## a free-standing (001) film of 6 cation layers cut from polar orthorhombic (Pca21) ZrO2, polar axis c, with 3 H2O taken up on each face per 27 Å² cell, faces named by its polarization as cut
r2SCAN on r2SCAN+rVV10 geometries results
remark: not checked against measurements; the film left that phase as it relaxed, and what it became depends on the search; some molecules are loosely bound and turn easily; sensitive to the arrangement of H
vacuum level at the polarization's positive face minus that at its negative face: 0.84 eV

## substrate-free Hf0.5Zr0.5O2 film with a thickness of 5 cation layers, cut parallel to the (111) plane of the polar Pca21 crystal, polarization along the c axis, alternating Hf/Zr layers, coverage of 2 H2O per 45 Å² on each surface
PBEsol on r2SCAN+rVV10 geometries results
remark: not checked against measurements; sensitive to the arrangement of H
vacuum level at the polarization's positive face minus that at its negative face: -1.30 eV